Au2PdSn3 (R-3c, rhombohedral); PBEsol; density of states within about 0.4 eV of the Fermi level 0.342 states/eV per atom
Ru3Sb (Pm-3m, cubic); r2SCAN (remark: doubtful); mean Fermi velocity 2.403 10⁵ m/s
Li2GaAlO4 (C2/m, monoclinic), ε_biax = +2% in the (001) plane; PBE+D3 (remark: doubtful); hole mass (harmonic mean over directions) 1.223 m_e
Sn2Sb2Se5 (Cm); LDA; volume 27 Å³/atom